First-principles data

chalcopyrite cadmium germanium arsenide in I-42d, tetragonal, under uniaxial strain of +3% in the [110] direction, other dimensions fixed by GAM -> strain energy 5.429 meV per atom, uniaxial normal stress (compression negative) 2.212 GPa
cubic zinc telluride, +2.25% equibiaxial strain in (111) by PBEsol -> strain energy 8.437 meV per atom, mean biaxial stress (tension positive) 2.168 GPa
1T-platinum disulfide in P-3m1, trigonal, +1.5% equibiaxial strain in (10-10) by LDA -> strain energy 2.939 meV per atom, mean biaxial stress (tension positive) 2.012 GPa
MgLa2 in Cmcm, orthorhombic, +1% biaxial strain in (001), no Poisson relaxation by SevenNet-l3i5 (machine-learned potential) -> strain energy 1.714 meV per atom, mean biaxial stress (tension positive) 0.813 GPa
Li2NaTaS4 in P-42m, tetragonal, +1.5% equibiaxial strain in (001) by LDA -> strain energy 1.238 meV per atom, mean biaxial stress (tension positive) 0.434 GPa
C (carbon) in Fd-3m, cubic, +3% equibiaxial strain in (110) by LCBOP (force field) -> strain energy 35.96 meV per atom, mean biaxial stress (tension positive) 31.62 GPa
Sn3S2Se4 in Cm, monoclinic, +1.5% biaxial strain in (001), no Poisson relaxation by r2SCAN+D3(BJ) -> strain energy 3.117 meV per atom, mean biaxial stress (tension positive) 1.260 GPa
Cd5S4Se in Cm, monoclinic, ε_[010] = +4.5%, uniaxial by PBEsol -> strain energy 7.471 meV per atom, uniaxial normal stress (compression negative) 2.110 GPa
Ga2BN2P in Imm2, orthorhombic, ε_[001] = -1%, uniaxial by PBEsol -> strain energy 0.867 meV per atom, uniaxial normal stress (compression negative) -2.317 GPa
Ba3HfZr2O9 in P-3m1, trigonal, sheared by +1.12% between the [0001] and [11-20] axes by MACE-MPA-0 (machine-learned potential) -> strain energy 0.573 meV per atom, stress in shear 1.074 GPa
Sc2AlN3 in I4/mmm, tetragonal, ε_[001] = +2.25%, uniaxial by PBEsol -> strain energy 4.996 meV per atom, uniaxial normal stress (compression negative) 6.766 GPa
β-beryllium oxide, +1% equibiaxial strain in (110) by Tersoff (force field) -> strain energy 2.135 meV per atom, mean biaxial stress (tension positive) 3.931 GPa